Calculated properties

α-cristobalite SiO2(101) with 4.9 single silanols per nm², band of the C-C stretch of CH bonded to two C and Mg (the lower in wavenumber of 2 such; one mode per cell) at the reacting site after the step O-SiMe3* + MgCp2 → O-Mg(C5H5)* + Si(C5H5)Me3 (earlier: SiMe3(NMe2) binds at O-H and loses NMe2 as HNMe2), 1.6 nm² cell | rev-vdW-DF2 (remark: not checked against measurements; the product may have lower forms) | IR intensity per cell from the dynamic dipole normal to the surface 0.2 km/mol